First-principles data

According to r2SCAN+rVV10, La on W's site in 2H-WSe2 [P63/mmc] (remark: the spin is unsure) has an unpaired-electron count n_unp at a net charge of 0 of 1, an unpaired-electron count n_unp at a net charge of -1 of 2, an unpaired-electron count n_unp at a net charge of -2 of 1, an unpaired-electron count n_unp at a net charge of -3 of 0.0, a La site-projected magnetic moment inside the PAW augmentation sphere, defect charge 0 of 0.05 μ_B and a La site-projected magnetic moment inside the PAW augmentation sphere, defect charge -1 of 0.10 μ_B.
According to r2SCAN, a tin substitutional on magnesium in rutile MgF2 has an unpaired-electron count n_unp at a net charge of +2 of 0.0, an unpaired-electron count n_unp at a net charge of +1 of 1, an unpaired-electron count n_unp at a net charge of 0 of 0.0, an unpaired-electron count n_unp at a net charge of -1 of 1, a Sn site-projected magnetic moment inside the PAW augmentation sphere, defect charge +1 of 0.46 μ_B and a Sn site-projected magnetic moment inside the PAW augmentation sphere, defect charge -1 of 0.35 μ_B.
According to r2SCAN, a sodium interstitial defect in ordered PbZr0.5Ti0.5O3 [R3m] (remark: a lower state may be missing) has an unpaired-electron count n_unp at a net charge of +1 of 0.0 and an unpaired-electron count n_unp at a net charge of 0 of 1.
At the r2SCAN level, Ag on Ga's site in ZnInGaO4 [R3m] (remark: the spin is unsure) shows an unpaired-electron count n_unp at a net charge of 0 of 0.0, an unpaired-electron count n_unp at a net charge of -1 of 1 and an Ag site-projected magnetic moment inside the PAW augmentation sphere, defect charge -1 of 0.45 μ_B.
At the r2SCAN level, a sodium substitutional on hafnium in ordered Hf0.5Zr0.5O2 [Cmmm] shows an unpaired-electron count n_unp at a net charge of -1 of 0.0, an unpaired-electron count n_unp at a net charge of -2 of 1 and an unpaired-electron count n_unp at a net charge of -3 of 0.0.
According to r2SCAN+rVV10, interstitial C in alpha-GeSe [Pnma] (remark: the spin is unsure; a lower state may be missing) has an unpaired-electron count n_unp at a net charge of +2 of 0.0, an unpaired-electron count n_unp at a net charge of +1 of 1, an unpaired-electron count n_unp at a net charge of 0 of 0.0, an unpaired-electron count n_unp at a net charge of -1 of 1, an unpaired-electron count n_unp at a net charge of -2 of 0.0 and a C site-projected magnetic moment inside the PAW augmentation sphere, defect charge +1 of 0.13 μ_B.
At the r2SCAN level, a tungsten substitutional on tantalum in ferroelectric LiTaO3 (remark: the spin is unsure) shows an unpaired-electron count n_unp at a net charge of +1 of 0.0, an unpaired-electron count n_unp at a net charge of 0 of 1, an unpaired-electron count n_unp at a net charge of -1 of 2, an unpaired-electron count n_unp at a net charge of -2 of 3, a W site-projected magnetic moment inside the PAW augmentation sphere, defect charge 0 of 0.74 μ_B and a W site-projected magnetic moment inside the PAW augmentation sphere, defect charge -1 of 1.44 μ_B.
According to r2SCAN, Pb on Ga's site in zinc-blende GaAs [F-43m] has an unpaired-electron count n_unp at a net charge of +1 of 0.0, an unpaired-electron count n_unp at a net charge of 0 of 1 and a Pb site-projected magnetic moment inside the PAW augmentation sphere, defect charge 0 of 0.10 μ_B.
According to r2SCAN, Ti on Mg's site in MgO [Fm-3m] (remark: the spin is unsure) has an unpaired-electron count n_unp at a net charge of +2 of 0.0, an unpaired-electron count n_unp at a net charge of +1 of 1, an unpaired-electron count n_unp at a net charge of 0 of 2, a Ti site-projected magnetic moment inside the PAW augmentation sphere, defect charge +1 of 0.89 μ_B and a Ti site-projected magnetic moment inside the PAW augmentation sphere, defect charge 0 of 1.66 μ_B.
According to r2SCAN, a gold substitutional on zirconium in m-ZrO2 (remark: the spin is unsure) has an unpaired-electron count n_unp at a net charge of +1 of 0.0, an unpaired-electron count n_unp at a net charge of -1 of 0.0, an unpaired-electron count n_unp at a net charge of -2 of 1, an unpaired-electron count n_unp at a net charge of -3 of 0.0 and an Au site-projected magnetic moment inside the PAW augmentation sphere, defect charge -2 of 0.51 μ_B.
According to r2SCAN, a tungsten interstitial defect in fluorite CaF2 (remark: the spin is unsure; a lower state may be missing) has an unpaired-electron count n_unp at a net charge of +4 of 2, an unpaired-electron count n_unp at a net charge of +3 of 1, an unpaired-electron count n_unp at a net charge of +2 of 0.0, an unpaired-electron count n_unp at a net charge of +1 of 1, an unpaired-electron count n_unp at a net charge of 0 of 0.0 and a W site-projected magnetic moment inside the PAW augmentation sphere, defect charge +4 of 1.72 μ_B.
At the r2SCAN level, a boron substitutional on aluminum in α-Al2O3 [R-3c] shows an unpaired-electron count n_unp at a net charge of +1 of 1, an unpaired-electron count n_unp at a net charge of 0 of 0.0, an unpaired-electron count n_unp at a net charge of -1 of 1, an unpaired-electron count n_unp at a net charge of -2 of 0.0 and a B site-projected magnetic moment inside the PAW augmentation sphere, defect charge -1 of 0.39 μ_B.
According to r2SCAN, a nitrogen interstitial defect in ceria (CeO2) (remark: the spin is unsure; a lower state may be missing) has an unpaired-electron count n_unp at a net charge of +3 of 0.0, an unpaired-electron count n_unp at a net charge of +2 of 1, an unpaired-electron count n_unp at a net charge of +1 of 0.0, an unpaired-electron count n_unp at a net charge of -1 of 0.0, an unpaired-electron count n_unp at a net charge of -3 of 0.0 and a N site-projected magnetic moment inside the PAW augmentation sphere, defect charge +2 of 0.35 μ_B.
At the r2SCAN+rVV10 level, a cobalt interstitial defect in 3R-MoS2 (remark: a lower state may be missing) shows an unpaired-electron count n_unp at a net charge of +1 of 2, an unpaired-electron count n_unp at a net charge of 0 of 1, an unpaired-electron count n_unp at a net charge of -1 of 0.0, a Co site-projected magnetic moment inside the PAW augmentation sphere, defect charge +1 of 1.70 μ_B and a Co site-projected magnetic moment inside the PAW augmentation sphere, defect charge 0 of 0.85 μ_B.
At the r2SCAN level, H on N's site in wurtzite AlN [P63mc] (remark: the spin is unsure) shows an unpaired-electron count n_unp at a net charge of +2 of 0.0, an unpaired-electron count n_unp at a net charge of 0 of 0.0, an unpaired-electron count n_unp at a net charge of -1 of 1 and a H site-projected magnetic moment inside the PAW augmentation sphere, defect charge -1 of 0.00 μ_B.
At the r2SCAN level, a sodium substitutional on magnesium in MgAl2O4 spinel [Fd-3m] shows an unpaired-electron count n_unp at a net charge of 0 of 1 and an unpaired-electron count n_unp at a net charge of -1 of 0.0.